Calculated properties

rev-vdW-DF2 gives an adsorbed H atom on the Al-terminated Al3Ti(110) surface precovered with 15.0 F atoms/nm² (simulation cell of 1.4 nm² in the surface plane) (remark: the surface itself rearranges; the layer has a lower arrangement that the search missed; may include a further rebuilding of the surface) a shortest bond from adsorbate H to surface Ti of 1.79 Å and a shortest bond from adsorbate H to surface Al of 1.80 Å.